Computed values

Within r²SCAN+rVV10, tetragonal Sc2HfTe2 [#139] is found to have a theoretical electronic band gap of 0.00 eV.
Within DFT-HSE06, β-Ca3N2 is found to have a theoretical electronic band gap of 1.72 eV. When Ca3N2 (α, anti-bixbyite, Ia-3) is measured, the band gap is 1.55 eV.